monoclinic ZrO2, zirconium monovacancy (V_Zr), spin magnetic moments of 1 and 0 μB in charge states -1 and -2, respectively, metastable in charge state -1
functional: HISS
remark: one charge is never the lowest (negative U); such values missed their lab check
vertical PL energy, conduction band electron captured by the defect at q = -1: 1.83 eV
E_abs for electron photoemission to the conduction band from q = -2 (vertical): 5.28 eV

gaseous WSCl, name: chlorosulfidotungsten
functional: ωB97M-V//ωB97X-D3(BJ)
remark: a ground state's spin is unsure
W 6s character of the excess-electron orbital in the relaxed anion: 56 %
W 5d character of the excess-electron orbital in the relaxed anion: 42 %
RMS orbital radius of the additional electron in the relaxed negative ion: 1.8 Å

Ta(NH) adsorbed on the N termination of epsilon-TaN(10-11)
functional: RPBE//rev-vdW-DF2
remark: the same calculation in rev-vdW-DF2 missed its lab check
ΔEf (vs. Ta(s), NH3(g), H2(g)): -0.05 eV

gas-phase ion-pair formation e⁻ + S2 → S⁺ + S⁻ + e⁻, parent molecule: disulfur
functional: ωB97M-V//ωB97X-D3(BJ)
remark: not checked against measurements
0 K thermochemical threshold energy: 12.75 eV

amorphous In-Ga-Zn oxide (In:Ga:Zn = 3:2:1), O atom (bonded to 3 In and 1 Zn; 3.76 Å from the defect) at interstitial H (charge -1; as a hydroxyl; nearest metals Ga at 2.3 Å, Zn at 2.5 Å, Ga at 2.6 Å, In at 2.8 Å and In at 2.8 Å)
functional: r²SCAN
remark: not checked against measurements; a learned potential made the glass; metals trap two of the electrons, and in HSE06 such forms are almost never as stable as charge +1; includes a lasting rearrangement of the glass; without the cell's charged background, about 0.2 eV higher per unit of positive charge; with the core hole its sign may differ
initial-state oxygen 1s core-electron binding energy minus its mean value in the film without defects: 0.30 eV
defect-induced initial-state shift in the O 1s binding energy of the same atom: -0.11 eV

Al(CH3)2F surface species on an Al3Ta(110) slab with aluminum termination
functional: optB88-vdW//rev-vdW-DF2
remark: the same calculation in rev-vdW-DF2 missed its lab check
surface binding energy of the adsorbate, Eb (negative if bound): -1.54 eV
formation energy relative to Al(s), CH4(g), HF(g) and H2(g): -1.88 eV

gaseous Cr(mmp)3, mmp: 1-methoxy-2-methyl-2-propoxo
functional: ωB97M-V//PBE0-D3(BJ)
ground-state spin multiplicity: 4

surface step CuI* + B* → Cu* + BI* on a Cu(111) surface
functional: harmonic transition-state theory on RPBE//rev-vdW-DF2
remark: the saddle is only one stage's, and another may be higher; DFT didn't follow the whole path
log10 of the reverse rate coefficient in s⁻¹ per surface site at 300 °C, for unit coverages of the reacting species: 7.9

AlBr2_ad → AlBr_ad + Br_ad on Al-terminated γ-TiAl (110)
functional: harmonic transition-state theory on r2SCAN+rVV10//rev-vdW-DF2
remark: the same calculation in rev-vdW-DF2 missed its lab check on barriers; the slab's lower magnetic state isn't used
log10 kf(200 °C) in s⁻¹: 9.0
log10 kf(300 °C) in s⁻¹: 9.6
log10 kf(400 °C) in s⁻¹: 10.0
log10 of the reverse rate coefficient in s⁻¹ per surface site at 300 °C, for unit coverages of the reacting species: 11.5

hydroxylated alpha-phase Al2O3 (0001) with 15.3 × 10¹⁴ bridging OH groups per cm², F atom (bonded to 2 Al of the surface) of reacted SnF4 (split into F3HOSn (with OH from the slab, on O) and F (on Al)), surface coverage 0.73 nm⁻²
functional: r2SCAN+rVV10
remark: other products may be lower
minimum F–Al bond distance to the substrate: 1.77 Å
largest F(adsorbate)–Al(surface) bond distance: 1.96 Å
z − z(top heavy atom of the adsorbate-free surface): -0.1 Å

methylated amorphous SiO2 as a model for SiOCH, with 2.8 Si–CH3 nm⁻² and 1.4 OH nm⁻², tricarbonyl(trimethylenemethane)ruthenium adsorbed on a full inhibitor layer of benzoic acid (bound by PhCOOH + OH* → C7H5O2* + H2O; 0.7 per nm²), 1.45 nm² surface unit cell, gas-phase pressure of 10 Pa
functional: transition-state theory on optB88-vdW//r2SCAN+rVV10
remark: not checked against measurements; one patch of a glass that a learned potential made; the slab may have a lower form; with estimated vibrations
log10 of the equilibrium site occupancy (fraction of sites) by the intact molecule at 250 °C, neglecting reactions: -6.8

gas-phase dissociation Mg(NEtMe)(OH) → Mg(NEtMe) + OH
functional: ωB97M-V//ωB97X-D3(BJ)
remark: not checked against measurements
BDE at 0 K: 4.76 eV

TiAl3-type HfGa3
functional: RPBE
remark: not checked against measurements
ballistic conductance per unit area across the (001) plane: 0.453 ×10¹⁵ S/m²
ballistic conductance per unit area across the (100) plane: 0.520 ×10¹⁵ S/m²
ballistic conductance per unit area across the (110) plane: 0.475 ×10¹⁵ S/m²
ballistic conductance per unit area across the (101) plane: 0.517 ×10¹⁵ S/m²
ballistic conductance per unit area across the (111) plane: 0.478 ×10¹⁵ S/m²
⟨G/A⟩ in the ballistic limit, averaged over all plane normals: 0.492 ×10¹⁵ S/m²

CH3CH2CH/CoSi(100) with mixed Co/Si termination
functional: rev-vdW-DF2
shortest adsorbate-to-substrate C–Si bond distance: 1.86 Å
shortest adsorbate-to-substrate C–Co bond distance: 2.02 Å
shortest adsorbate-to-substrate H–Co bond distance: 1.70 Å
max. C-H bond length (adsorbate): 1.21 Å
maximum C-C bond length within the adsorbate: 1.53 Å

Si, gold–indium complex (Au_Si–In_Si), total magnetization (μB): 1 for q = -1, 0 for q = -2
functional: HISS
remark: such barriers missed their lab check, and real ones can be far lower
classical barrier to electron trapping by the defect in charge state -1, from configuration-coordinate curves: 0.00 eV
activation barrier for capture of an electron at charge -1, Marcus model: 0.00 eV
Marcus barrier for hole capture in charge state -2: 2.18 eV

O_i in amorphous InGaZnO4, at a site where it rests at charge 0 as a peroxide ion, with O bonded to Ga at 2.00 Å, Zn at 2.28 Å, and O bonded to Ga at 1.93 Å, Zn at 2.14 Å, In at 2.43 Å
functional: DD-PBE0
remark: a learned potential made the glass; not checked against measurements, and a related check on crystals missed; a single hole may be bound too weakly; one site in one model; includes a lasting rearrangement of the glass; a lower form of another sort isn't counted
effective Hubbard correlation energy U of the defect: -1.39 eV

reaction Sc(acac)2* → Sc(acac)* + acac* on Sc/Si-terminated ScSi(010) (axes c < a < b), acac: acetylacetonate
functional: harmonic transition-state theory on r2SCAN+rVV10//rev-vdW-DF2
remark: the same calculation in rev-vdW-DF2 missed its lab check on barriers; the program warned about an electronic state; only an estimate, as no saddle converged
log10 kf(200 °C) in s⁻¹: -10.3
log10 kf(300 °C) in s⁻¹: -6.3
log10 kf(400 °C) in s⁻¹: -3.4
log10 of the reverse rate coefficient in s⁻¹ per surface site at 300 °C, for unit coverages of the reacting species: 9.4

gas-phase abstraction Cu(iPr-amd) + H → Cu(CH3CH(CH3)NC(CH2)NCH(CH3)CH3) + H2, iPr-amd: N,N'-diisopropylacetamidinate
functional: PW6B95-D3(BJ)//ωB97X-D3(BJ)
remark: the same calculation in ωB97M-V missed its lab check on transition metals' reaction enthalpies
enthalpy of reaction at 298 K: -33.2 kJ/mol

C3H3NS binding to [Ru(H2O)6]³⁺ in water (giving [Ru(C3H3NS)(H2O)5]³⁺ + H2O), ligand, in any protonation state: thiazole
functional: ωB97M-V/SMD//B3LYP-D4 with 12 explicit outer waters
remark: this method missed its lab check; the method's mean absolute error on like measurements is 1.8 log units
lg K for complex formation at 25 °C: 7.9
ΔrG⦵(25 °C): -44.9 kJ/mol

freestanding (101)-oriented Hf0.5Zr0.5O2 thin film 4 cation layers thick, cut from the ferroelectric orthorhombic Pca2_1 phase, polarization along c, alternating Hf and Zr planes, 1×2 supercell, 1 O²⁻ moved from the negative to the positive surface per 74 Å² cell
functional: r2SCAN on r2SCAN+rVV10 geometries
remark: not checked against measurements; it may have no barrier to the lower form; only metastable
surface formation energy (mean of both faces): 1.80 J m⁻²
ΔE_tot w.r.t. the bulk P21/c phase: 1088.4 meV per cation
(E − E_bare)/N for N charge pairs placed on the film's surfaces: -0.324 eV
E_vac at the face with positive polarisation charge referenced to E_vac at the face with negative polarisation charge: 0.17 eV

Si at the symmetric (10-11)[1-210] tilt GB in Ru (hcp), sitting substitutionally on Ru positions, solute excess counted as 2.53 solute atoms per nm²
functional: PBEsol + Landauer transport
remark: the same calculation in r2SCAN missed its lab check on pure metals' clean boundaries; may not be converged
increase in resistance-area product over the clean boundary: 0.258 fΩ m²
ASR (area-specific resistance): 0.541 fΩ m²
mean electron reflectivity: 46.7 %
ballistic Landauer conductance per unit area: 0.8621 ×10¹⁵ S/m²

amorphous Si3N4 with 4.3 NH2 and 4.3 NH per nm², reaction N-H* + HfCpCl3 → N-Hf(C5H5)Cl2* + HCl (HfCpCl3 = trichloro(cyclopentadienyl)hafnium) at a full inhibitor layer of acetic acid (bound by AcOH + NH2* → C2H3O2* + NH3; 4.3 per nm²), less one molecule per cell,, 1.16 nm² cell, gas at 10 Pa
functional: transition-state theory on rev-vdW-DF2//r2SCAN+rVV10
remark: not checked against measurements; its edge-sharing tetrahedra may be unusually reactive; one patch of a glass that a learned potential made; the slab has a lower form; with estimated vibrations
log10 of the net rate per site in s⁻¹ at 150 °C, ignoring competing reactions: -9.5
log10 of the net rate per site in s⁻¹ at 250 °C, ignoring competing reactions: -8.3
log10 of the net rate per site in s⁻¹ at 350 °C, ignoring competing reactions: -7.4

amorphous ternary oxide containing indium and gallium in a mole ratio of 3 to 1, O atom (bonded to 2 In and 1 Ga; 3.43 Å from the defect) at interstitial H (charge -1; as a hydroxyl; nearest metals In at 2.6 Å, Ga at 2.8 Å, Ga at 2.8 Å, In at 2.9 Å and Ga at 3.0 Å)
functional: LAK on r2SCAN geometries
remark: such values missed their lab check; a learned potential made the glass; it may ionize in a larger cell; metals trap two of the electrons, and in HSE06 such forms are almost never as stable as charge +1; the sign means little, as η is near 1
oxygen-17 quadrupolar coupling C_Q: 3.74 MHz

crystalline germanium (Fd-3m) with 8.1×10²⁰ cm⁻³ of silicon impurities occupying 1.85% of the lattice sites, neutral dopants in a periodic supercell, undoped r2SCAN lattice parameters, without SOC, CBM taken at L
functional: TASK on r2SCAN geometries
remark: not checked against measurements; other states lie between the host-like edges
calculated doped-supercell band gap (filled to empty bands, sampled k-points): 0.748 eV

transition state of the gas-phase silylation Cu(Me-amd) + SiH4 → Cu(SiH3) + HMe-amd, singlet path; HMe-amd: N,N'-dimethylacetamidine, Me-amd: N,N'-dimethylacetamidinate
functional: ωB97X-D3(BJ)
d(Cu–N) of the breaking bond: 1.89 Å
Mayer bond order (MBO) of the Cu–N bond being broken: 0.71
d(H–Si) of the breaking bond: 1.72 Å
Mayer bond order (MBO) of the H–Si bond being broken: 0.67
interatomic distance R(Cu-Si) of the incipient bond: 2.35 Å
Mayer bond order of the forming Cu-Si bond: 0.55

zinc- and hafnium-codoped wurtzite Al0.67Sc0.33N, with 8.33% and 8.33% of cation sites occupied, respectively, cell and ions relaxed to zero stress, one Al24Sc16Hf4Zn4N48 SQS cell, single ferroelectric domain
functional: HSE
remark: the same calculation in r2SCAN+rVV10 missed its lab check; uncertain, as one strain is very soft; functionals disagree widely
piezo coefficient d33: 46.3 pm/V

Si-terminated fluorite NiSi2(111) with an ordered adlayer of one O atom per primitive surface cell, (Ni) subsurface layer 0.78 Å below the top layer as cut, p(1×1) cell
functional: r2SCAN + Boltzmann transport
remark: this method missed its lab check on pure metals; the layer's order was imposed; the layer has no moiré or disorder to scatter from
fraction of drift momentum lost in surface scattering, 1 - p (0 if specular): 0.527
Δρ·d per surface, thick-film limit: 15.98 μΩ cm nm

hydroxylated wurtzite ZnO(0001) with 5.6 bridging OH/nm², reaction O-ZnEt* + O3 → O-Zn(OOOEt)* (oxidant's insertion; following O-H* + ZnEt2 → O-ZnEt* + C2H6; the grafted Zn is bonded to one O and one OH of the surface), A = 1.08 nm² per surface cell
functional: r2SCAN+rVV10
remark: not checked against measurements; an electron probably moves on adsorption; its electronic state is in doubt; one determinant describes ozone poorly; the polar slab has an unscreened field; the surface has already gained unpaired spins
activation energy from the adsorbed state: 0.42 eV

Ba-doped polar orthorhombic ZrO2 (Pca2₁) with Ba on 6.25% of cation sites and charge-compensating vacancies on 3.12% of O sites, (001) layer biaxially strained by -2%, one Zr30Ba2O62 quasirandom cell, no configurational averaging
functional: GGA-PBEsol
remark: not checked against measurements
mean static dielectric constant at fixed strain: 25.4
out-of-plane static dielectric constant at fixed strain: 29.3
orientationally averaged ε∞: 5.46
κ along the long axis a (static, fixed strain): 21.9
b-axis static k value at fixed strain: 24.9
low-frequency dielectric constant along [001], the polar axis, at constant strain: 29.3

monoclinic HfO2 in P21/c, Cu on Hf's site, charge 0, spin 1/2, about C1 symmetry, nucleus: Cu with 4 O at 1.81 to 1.89 Å, part of the defect, 3.06 Å from the atom with the most spin
functional: r2SCAN on HSE06 geometries
remark: transition-metal guests' couplings missed their lab check; a lower, rearranged state exists
isotropic ⁶³Cu HFCC: -2.76 MHz
dipolar ⁶³Cu hyperfine coupling A_dip (A∥ = A_iso + 2A_dip): 2.25 MHz

Mg-doped polar orthorhombic ZrO2 (Pca2₁) with Mg on 3.12% of cation sites and charge-compensating vacancies on 1.56% of O sites, (001) epitaxial film, biaxial strain of -1%, alloy modelled by one Zr31MgO63 SQS, spatially uniform switching where the spacer layers turn polar and the polar layers turn into spacers
functional: r2SCAN+rVV10
remark: not checked against measurements
polarisation switching barrier: 44.4 meV per formula unit
reaction energy of polarization switching, E_final − E_initial, without dopant rearrangement: 22.1 meV per formula unit
spontaneous polarization Ps (half the switched charge along c): 53.0 μC/cm2

interstitial Ir in amorphous TaC, largest interstitial voids as initial sites, relaxed, arithmetic mean over sites
functional: RPBE on r2SCAN geometries
remark: not checked against measurements; a learned potential made the glass; the glass settled further at some sites
solution energy with respect to elemental bulk Ir: -0.68 eV